Simulation summary

- barium calcium titanium oxide BaCaTi$_{2}$O$_{6}$ [P4/mmm, tetragonal], +2.25% uniaxial strain along [100]: r²SCAN computed band gap 2.2 eV
- tantalum niobium oxide TaNbO$_{5}$ [P2$_{1}$/m, monoclinic]: HSE06@PBE computed band gap 3.7 eV
- strontium scandium lead oxide SrSc$_{2}$PbO$_{6}$ [P4/mmm, tetragonal]: PBEsol lattice constant a 4.085 Å, lattice constant c 8.193 Å, density 5.837 g/cm³, mean distance to the nearest neighbour 2.208 Å, shortest distance from Pb to its first shell of neighbours 2.889 Å, longest distance from Pb to its first shell of neighbours 2.953 Å
- wurtzite GaAs [P63mc], -2% biaxial strain in the (10-10) plane: PBEsol computed band gap 0.4 eV; vs experimental value: unstrained GaAs (zincblende, F-43m): band gap 1.43 eV